{"formula": "actinium indium telluride (AcInTe2)", "sg": "#11", "xc": "DFT-r2SCAN", "a-axis lattice constant [angstrom]": 6.603, "unit-cell edge length b [angstrom]": 4.835, "lattice constant c [angstrom]": 9.158, "mass density [g/cm3]": 7.223, "average nearest-neighbor distance [angstrom]": 3.125, "lattice angle β of the conventional cell [degrees]": 110.1}
{"formula": "intermetallic Hf2NbAg", "sg": "#123", "xc": "DFT-r2SCAN", "enthalpy of formation [eV per atom]": 0.01}
{"formula": "Ca2TeCl2", "sg": "P-3m1", "xc": "DFT-PBEsol", "bulk modulus [GPa]": 39}
{"formula": "Al2NP", "sg": "Cm", "case": "-1% uniaxial strain along [100]", "xc": "TM", "volume [A^3/atom]": 14.5}
{"formula": "ordered K2Te0.5Se0.5", "sg": "#123", "xc": "vdW-DF-cx", "stiffness matrix element C33 [GPa]": 28.96, "stiffness matrix element C44 [GPa]": 6.55, "ν (Hill average)": 0.305, "aggregate compressional wave velocity VP [km/s]": 3.302, "transverse elastic wave velocity in the polycrystal [km/s]": 1.749, "Debye temperature ΘD from the average sound velocity [K]": 168.5}
{"formula": "Ru2Al3", "sg": "P-3m1", "xc": "DFT-r2SCAN", "mass density [g/cm3]": 6.135, "average nearest-neighbor distance [angstrom]": 2.495, "a-axis lattice constant [angstrom]": 4.188, "lattice constant c [angstrom]": 5.044, "average distance from the Ru site to its 11 nearest neighbors [angstrom]": 2.650}
{"formula": "intermetallic TaPd", "sg": "#129", "case": "-1.6% uniaxial strain along [100]", "xc": "SCAN", "near-Fermi-level density of states (DOS, window half-width ≈ 0.2 eV) [states/eV per atom]": 0.504, "mean magnitude of the group velocity on the Fermi surface [10⁵ m/s]": 4.913, "elastic strain energy [meV atom⁻¹]": 1.353, "tension-positive uniaxial stress [GPa]": -1.660}
{"formula": "ordered Si0.5Ge2.5Sb4", "sg": "#9", "xc": "DFT-PBEsol", "volume [A^3/atom]": 30.0}